Computed values

WC predicts that SrCa3O4 (strontium calcium oxide) [Pm-3m] has a ΔEf of -2.94 eV/atom.

BEEF-vdW predicts that Co5Ge [Cmmm] has a ΔEf of -0.02 eV/atom.

DFT-PBEsol gives Cu2FeSnS4 (copper iron tin sulfide) [Fmm2] a maximum site-projected spin moment of 2.980 Bohr magnetons.

GAM gives In4SbTe3S [Cm] a near-Fermi-level density of states (DOS, window half-width ≈ 0.2 eV) of 0.260 states/eV per atom.

DFT-r2SCAN predicts that WRu4NiAl2 [R-3m] has a volume per atom of 13.4 Å³ per atom.

DFT-r2SCAN predicts that MoWY2Si2C [Cm] (uniaxially strained by +2% along [001], zero transverse strain) has a near-Fermi-level density of states (DOS, window half-width ≈ 0.2 eV) of 0.246 states/eV per atom, a total energy per atom referenced to zero strain of 4.890 meV atom⁻¹ and a σ (uniaxial, tension positive) of 4.435 GPa.

LMBJ predicts that Pb3ZnTe4 (lead zinc telluride) [P-43m] has a me* of 0.30 m_e.

DFT-PBEsol predicts that Ag2Cd3Sn [C2/m] (on the lattice of Ag2In3Sn) has a near-Fermi-level density of states (DOS, window half-width ≈ 0.2 eV) of 0.331 states/eV per atom.

DFT (LDA) gives KSnAs (potassium tin arsenide) [P63mc] a ΔEf of -0.42 eV/atom.

DFT-PBEsol gives NiSeO3 [Pnma] (remark: not the ground state) a volume per atom of 10.6 Å³ per atom.

vdW-DF-C09 predicts that γ-MgH2 has a me* of 0.51 m_e.

PET-OMat-S (machine-learned potential) gives Pd3Ge (palladium germanide) [Fm-3m] a ΔEf of -0.32 eV/atom.

r²SCAN+rVV10 predicts that C8H6O4S2W [P-1] (at 3 GPa) has a me* of 2.96 m_e.

DFT-r2SCAN predicts that TiTaSi (titanium tantalum silicide) [I4/mmm] has a ΔEf of -0.56 eV/atom.

DFT-r2SCAN gives intermetallic CaCo2Sn7 [I4/mmm] a density ρ of 7.461 g/cm^3, an average distance from each atom to its closest neighbor of 2.770 angstrom, a lattice constant a of 4.459 angstrom, a c lattice constant of 22.14 angstrom and a mean distance d_avg of the 8 nearest atoms from the Co site of 2.688 angstrom.

DFT-PBEsol gives GdC2 (gadolinium carbide) [C2/c] a lattice constant a of 6.303 angstrom, a b-axis length of 4.108 angstrom, a c lattice constant of 6.731 angstrom, a density ρ of 7.147 g/cm^3, an average distance from each atom to its closest neighbor of 1.668 angstrom and a conventional unit cell angle β of 104.8 deg. As measured, GdC2 (I4/mmm) has a density of 6.9 g/cm³.

DFT-r2SCAN predicts that intermetallic Pt4NiCd [P4/mmm] has a ΔEf of -0.18 eV/atom.

DFT-r2SCAN gives PtNiGeSi [Pm] a volume per atom of 14.2 Å³ per atom.

SevenNet-l3i5 (machine-learned potential) predicts that intermetallic CoPt3Cu4 [C2/m] has a volume per atom of 13.3 Å³ per atom.

HISS+SOC predicts that Ba2Cu2BiSb (barium copper bismuth antimonide) [P-4m2] has a volume per atom of 30.2 Å³ per atom.

rigid-ion Morse (force field) gives BaSrZr2O6 [Imm2] (+2% uniaxial strain along [100]) a volume per atom of 14.7 Å³ per atom.

rev-vdW-DF2 predicts that CuP2MoSe6 [C2/c] has a ΔEf of -0.09 eV/atom.

DFT-r2SCAN gives ZrRuOsAl [F-43m] a K0 of 218 GPa.

TPSSh predicts that Ca2Sr2Sb2S [I4/mmm] has a calculated Eg (direct) of 1.662 eV.